| Crystal | Space group | Method | Work function [eV] |
|---|---|---|---|
| Gd3B2N4(100) surface | Immm | r2SCAN | 3.11 |